Calculated properties

Cd3Zn2Se2Te3 (space group R3m) by MACE-MPA-0 (machine-learned potential) -> cell volume per atom 31.3 Å^3/atom
Cd4SnGe3As8 (space group I-4m2) by DFT-PBEsol -> cell volume per atom 25.9 Å^3/atom
PuOs2Si2 (space group I4/mmm) by DFT (LDA) -> cell volume per atom 16.1 Å^3/atom
La2Pd2Zn (space group C2/m) by DFT-PBEsol -> cell volume per atom 22.0 Å^3/atom
BiSb7O14 (space group P1) by DFT (r2SCAN) -> cell volume per atom 14.8 Å^3/atom
TaW5Mo6 (space group Immm) by EAM (force field) -> cell volume per atom 16.0 Å^3/atom
CaCu2Si (space group R-3m) by DFT-PBEsol -> cell volume per atom 17.6 Å^3/atom
Pd3In (space group Pmmn) by DFT (r2SCAN) -> cell volume per atom 16.0 Å^3/atom
Ca4Cu3NiSi8 (space group C2/m) by DFT-PBEsol -> cell volume per atom 17.6 Å^3/atom
PbSnSSe (space group C2/m) by DFT-PBEsol -> cell volume per atom 25.8 Å^3/atom
Zr4SnSe10 (space group C2/m) by rVV10 -> cell volume per atom 26.4 Å^3/atom
ZrNi2Si6 (space group Immm) by DFT-PBEsol -> cell volume per atom 14.6 Å^3/atom